- Al3 Ca2 Ga1 Pt4 (No. 115): DFT (r2SCAN) DOS at E_F with SOC 0.50 per eV per atom
- Ca4Pd5As5 (Cmcm): hybrid DFT (HSE06) calculated band gap 0.00 eV
- Cl6 Cs5 In1 (No. 12): r²SCAN+rVV10 energy spacing of the two uppermost valence bands 1.28 eV
- In11 Nd5 Ni6 (No. 65): DFT (r2SCAN) per-atom electron population of the occupied Nd(5d) states 2.3, band center ε_5d − E_F of occupied Nd states -2.36 eV, per-atom electron population of the occupied Ni(3d) states 8.9, band center ε_3d − E_F of occupied Ni states -1.81 eV, per-atom electron population of the occupied In(5s) states 1.1, band center ε_5s − E_F of occupied In states -6.02 eV
- Cl1 O2 S1 Tl1 (No. 4): hybrid DFT (HSE06) calculated band gap 3.49 eV
- C3 Cl5 Gd6 (No. 12): DFT (r2SCAN) interband ε_2 at 3 eV 3.7, interband ε_2 at 5 eV 4.0
- Cs2 Re2 S5 (No. 167): hybrid DFT (HSE06) calculated band gap 1.79 eV
- Ag1 In2 Se4 (No. 111): r²SCAN+rVV10 reflection dip wavelength λ_dip 690 nm, reflectivity at the bottom of the spectral dip 11 %